DFT results

At the PBEsol+SOC level, PbMg2CdTeSSe2 (No. 1) (remark: doubtful: it includes the strain energy of another functional's geometry) shows an E_mix (ref. PbCd3TeSSe2 and PbMg3TeSSe2, both Cm) of 1.263 meV per atom.